{"formula": "(O2)RhF6", "sg": "P-1", "xc": "r2SCAN+rVV10", "elastic constant (C24) [GPa]": 0.0, "elastic constant (C25) [GPa]": 0.4, "elastic constant (C26) [GPa]": 0.9}